Q: What does derived from Berry phases for the Born charges (r2SCAN+rVV10) give for monoclinic RbCrSnS$_{4}$ (space group Pm)?
A: The average transverse effective charge of tin is 3.71 e.